Computed values

formula  system  theory  remark  result
S/TiN(100) with 16.8 S atoms nm⁻² adsorbed on the originally clean surface  0.71 nm² cell  r2SCAN+rVV10  a rebuilt layer, which a real surface needn't reach; the slab may be too thin  mean Bader charge before the modification, lifted surface Ti bonded to 3 S of the added atoms 1.84 e; mean Bader charge on the modified surface, lifted Ti bonded to 3 added S 1.85 e; average length of the intact Ti–N back bonds before surface modification (lifted surface Ti bonded to 3 added S) 2.118 Å; Ti–N bond length following modification, averaged over the intact back bonds of raised surface Ti bonded to 3 added S 1.976 Å
4H-SiC(000-1), with one H on each top C atom, after adsorbing 3.1 HCl per nm²  0.98 nm² cell  r2SCAN+rVV10  a rebuilt layer, which a real surface needn't reach; on the hexagonally stacked one of this polytype's two terraces  mean net atomic charge (Bader) before modification, surface C that gains 1 added H neighbours -2.42 e; average Bader charge on surface C atoms with 1 added H, after surface modification -1.70 e; mean C–Si back-bond length before modification, for back bonds that stay intact, surface C bonded to 1 of the added H 1.877 Å; average length of the unbroken C–Si back bonds after surface modification, for surface C atoms with 1 added H attached 1.865 Å
initially bare bixbyite Y2O3(111), after replacing 3.1 O per nm² by S  1.94 nm² cell  r2SCAN+rVV10  -  mean net atomic charge (Bader) before modification, surface Y that gains 1 added S neighbours 2.19 e; average Bader charge on surface Y atoms with 1 added S, after surface modification 2.14 e; mean Y–O back-bond length before modification, for back bonds that stay intact, surface Y bonded to 1 of the added S 2.273 Å; average length of the unbroken Y–O back bonds after surface modification, for surface Y atoms with 1 added S attached 2.252 Å
Ru(10-10) + 8.7 S/nm² (adsorbed on the bare surface)  0.92 nm² cell  r2SCAN+rVV10  r2SCAN+rVV10's magnetism here may be an artefact  mean net atomic charge (Bader) before modification, surface Ru that gains 1 added S neighbours -0.03 e; average Bader charge on surface Ru atoms with 1 added S, after surface modification 0.14 e; starting mean length of the surviving Ru–Ru back bonds at surface Ru to which 1 added S will be bonded 2.642 Å; d_bb(Ru–Ru), mean over intact back bonds, after modification, surface Ru bonded to 1 added S 2.650 Å
AlN(0001) at θ(F) = 0.75 ML with respect to top-layer Al, with 2.0 × 10¹⁴ HF cm⁻² adsorbed  1.00 nm² cell  r2SCAN+rVV10  a rebuilt layer, which a real surface needn't reach; the polar slab has an unscreened field  mean net atomic charge (Bader) before modification, surface Al that gains 1 added F neighbours 2.52 e; average Bader charge on surface Al atoms with 1 added F, after surface modification 2.54 e; average bond length d_avg of unbroken back bonds to F and N (pre-modification, surface Al that bonds to 1 added F) 1.911 Å; average length of intact back bonds to F and N after modification, for surface Al bonded to 1 added F 1.871 Å
anatase TiO2(001), initially bare, in which S has replaced 3.1 O nm⁻²  1.28 nm² cell  r2SCAN+rVV10  the starting surface has a lower form  mean net atomic charge (Bader) before modification, surface Ti that gains 1 added S neighbours 2.29 e; average Bader charge on surface Ti atoms with 1 added S, after surface modification 2.23 e; mean Ti–O back-bond length before modification, for back bonds that stay intact, surface Ti bonded to 1 of the added S 1.941 Å; average length of the unbroken Ti–O back bonds after surface modification, for surface Ti atoms with 1 added S attached 1.912 Å
tetragonal SrTiO3(001) with SrO termination, initially bare, after uptake of 14.9 HCl/nm²  1.21 nm² cell  r2SCAN+rVV10  a lower structure may exist; a rebuilt layer, which a real surface needn't reach  mean net atomic charge (Bader) before modification, surface Sr that gains 3 added Cl neighbours 1.61 e; average Bader charge on surface Sr atoms with 3 added Cl, after surface modification 1.66 e; mean Sr–O back-bond length before modification, for back bonds that stay intact, surface Sr bonded to 3 of the added Cl 2.668 Å; average length of the unbroken Sr–O back bonds after surface modification, for surface Sr atoms with 3 added Cl attached 2.776 Å
initially bare GaN(10-10), after replacing 4.1 N per nm² by 3 Br each  0.99 nm² cell  r2SCAN+rVV10  a rebuilt layer, which a real surface needn't reach  mean Bader charge before the modification, lifted surface Ga bonded to 4 Br of the added atoms 1.62 e; mean Bader charge on the modified surface, lifted Ga bonded to 4 added Br 1.44 e
structurally rearranged, initially clean (001) face of monoclinic ZrO2 with 5.6 oxygen atoms per square nanometer each replaced by 2 Br  1.07 nm² cell  r2SCAN+rVV10  a rebuilt layer, which a real surface needn't reach  mean Bader charge before the modification, lifted surface Zr bonded to 6 Br of the added atoms 2.61 e; mean Bader charge on the modified surface, lifted Zr bonded to 6 added Br 2.32 e; average length of the intact Zr–O back bonds before surface modification (lifted surface Zr bonded to 6 added Br) 2.022 Å; Zr–O bond length following modification, averaged over the intact back bonds of raised surface Zr bonded to 6 added Br 2.057 Å
amorphous Si2N2O with 1.7 NH2, 3.4 OH and 3.4 NH per nm², after adsorbing 6.8 HF per nm²  1.18 nm² cell  r2SCAN+rVV10  a rebuilt layer, which a real surface needn't reach; one patch of a glass that a learned potential made; the starting surface has a lower form  mean Bader charge before the modification, lifted surface Si bonded to 2 F of the added atoms 3.22 e; mean Bader charge on the modified surface, lifted Si bonded to 2 added F 3.35 e
H-terminated Ge(110) (one H per top Ge atom) with 6.6 H per nm² replaced by Cl  1.36 nm² cell  r2SCAN+rVV10  -  mean net atomic charge (Bader) before modification, surface Ge that gains 1 added Cl neighbours 0.31 e; average Bader charge on surface Ge atoms with 1 added Cl, after surface modification 0.49 e; starting mean length of the surviving Ge–Ge back bonds at surface Ge to which 1 added Cl will be bonded 2.433 Å; d_bb(Ge–Ge), mean over intact back bonds, after modification, surface Ge bonded to 1 added Cl 2.425 Å
Pd(111) + 5.1 O/nm² (adsorbed on the bare surface)  0.79 nm² cell  r2SCAN+rVV10  a rebuilt layer, which a real surface needn't reach; its electronic state is in doubt; r2SCAN+rVV10's magnetism here may be an artefact  mean net atomic charge (Bader) before modification, surface Pd that gains 1 added O neighbours -0.03 e; average Bader charge on surface Pd atoms with 1 added O, after surface modification 0.24 e; starting mean length of the surviving Pd–Pd back bonds at surface Pd to which 1 added O will be bonded 2.753 Å; d_bb(Pd–Pd), mean over intact back bonds, after modification, surface Pd bonded to 1 added O 2.737 Å
fluorinated rutile GeO2(110) surface (5.6 terminal and 5.6 bridging F per nm²) after adsorption of 3.7 HF per nm²  1.07 nm² cell  r2SCAN+rVV10  a rebuilt layer, which a real surface needn't reach; sensitive to the slab's thickness  mean Bader charge before the modification, lifted surface O bonded to 1 H of the added atoms -1.31 e; mean Bader charge on the modified surface, lifted O bonded to 1 added H -1.25 e; average length of the intact O–Ge back bonds before surface modification (lifted surface O bonded to 1 added H) 1.837 Å; O–Ge bond length following modification, averaged over the intact back bonds of raised surface O bonded to 1 added H 1.926 Å
initially bare Si(100), with buckled dimers (p(2×2)), after adsorbing 5.1 I per nm²  1.18 nm² cell  r2SCAN+rVV10  -  mean net atomic charge (Bader) before modification, surface Si that gains 1 added I neighbours -0.01 e; average Bader charge on surface Si atoms with 1 added I, after surface modification 0.47 e; starting mean length of the surviving Si–Si back bonds at surface Si to which 1 added I will be bonded 2.352 Å; d_bb(Si–Si), mean over intact back bonds, after modification, surface Si bonded to 1 added I 2.377 Å
Ag(111) + 6.9 S/nm² (adsorbed on the bare surface)  0.86 nm² cell  r2SCAN+rVV10  a rebuilt layer, which a real surface needn't reach  mean Bader charge before the modification, lifted surface Ag bonded to 2 S of the added atoms -0.02 e; mean Bader charge on the modified surface, lifted Ag bonded to 2 added S 0.35 e; Ag–Ag distance prior to modification, averaged over the intact back bonds of a lifted surface Ag that ends up bound to 2 added S 2.883 Å; post-modification mean bond distance of intact back bonds to Ag for lifted surface Ag coordinated by 2 added S 3.027 Å
β-Si3N4(10-10) with 4.5 NH2 and 4.5 NH per nm², in which Cl has replaced 0.8 NH2 per nm²  1.32 nm² cell  r2SCAN+rVV10  -  mean net atomic charge (Bader) before modification, surface Si that gains 1 added Cl neighbours 3.21 e; average Bader charge on surface Si atoms with 1 added Cl, after surface modification 3.17 e; mean Si–N back-bond length before modification, for back bonds that stay intact, surface Si bonded to 1 of the added Cl 1.733 Å; average length of the unbroken Si–N back bonds after surface modification, for surface Si atoms with 1 added Cl attached 1.715 Å
initially bare Rh(111), after adsorbing 8.0 Br per nm²  0.75 nm² cell  r2SCAN+rVV10  r2SCAN+rVV10's magnetism here may be an artefact  mean net atomic charge (Bader) before modification, surface Rh that gains 1 added Br neighbours -0.05 e; average Bader charge on surface Rh atoms with 1 added Br, after surface modification 0.11 e; starting mean length of the surviving Rh–Rh back bonds at surface Rh to which 1 added Br will be bonded 2.668 Å; d_bb(Rh–Rh), mean over intact back bonds, after modification, surface Rh bonded to 1 added Br 2.668 Å
initially bare Si0.5Ge0.5(100), with buckled dimers (p(2×2)), after adsorbing 9.8 O per nm²  1.23 nm² cell  r2SCAN+rVV10  a rebuilt layer, which a real surface needn't reach; one random arrangement of the alloy  mean net atomic charge (Bader) before modification, surface Si that gains 1 added O neighbours 0.07 e; average Bader charge on surface Si atoms with 1 added O, after surface modification 0.99 e; initial average length of the back bonds to germanium and silicon left intact by the modification, for surface silicon that binds 1 of the introduced oxygen atoms 2.404 Å; modified-surface average length of uncleaved back bonds to germanium and silicon, for surface silicon bound to 1 of the introduced oxygen atoms 2.408 Å
Nb(110) + 13.0 S/nm² (adsorbed on the bare surface)  0.92 nm² cell  r2SCAN+rVV10  a rebuilt layer, which a real surface needn't reach  mean Bader charge before the modification, lifted surface Nb bonded to 1 S of the added atoms 0.10 e; mean Bader charge on the modified surface, lifted Nb bonded to 1 added S 0.19 e; Nb–Nb distance prior to modification, averaged over the intact back bonds of a lifted surface Nb that ends up bound to 1 added S 2.821 Å; post-modification mean bond distance of intact back bonds to Nb for lifted surface Nb coordinated by 1 added S 2.937 Å
hydroxylated MgO(111), with 13.1 bridging OH per nm², after replacing 13.1 OH per nm² by F  0.92 nm² cell  r2SCAN+rVV10  -  mean net atomic charge (Bader) before modification, surface Mg that gains 3 added F neighbours 1.75 e; average Bader charge on surface Mg atoms with 3 added F, after surface modification 1.76 e; mean Mg–O back-bond length before modification, for back bonds that stay intact, surface Mg bonded to 3 of the added F 2.102 Å; average length of the unbroken Mg–O back bonds after surface modification, for surface Mg atoms with 3 added F attached 2.100 Å
hydroxylated α-Al2O3(1-102), with 4.1 terminal OH and 4.1 bridging OH per nm², after replacing 8.2 OH per nm² by Cl  1.22 nm² cell  r2SCAN+rVV10  a rebuilt layer, which a real surface needn't reach; the starting surface has a lower form  mean Bader charge before the modification, lifted surface Al bonded to 2 Cl of the added atoms 2.58 e; mean Bader charge on the modified surface, lifted Al bonded to 2 added Cl 2.53 e